- amorphous InGaZnO4 with a low mass density of 4.75 g cm⁻³, O atom (bonded to 3 In and 1 Ga at 2.03 to 2.31 Å), sample 7, generated by quenching, no defect introduced: r²SCAN (remark: such values missed their lab check; a learned potential made the glass) ¹⁷O quadrupolar coupling constant C_Q -3.37 MHz, asymmetry parameter η of the electric field gradient tensor 0.47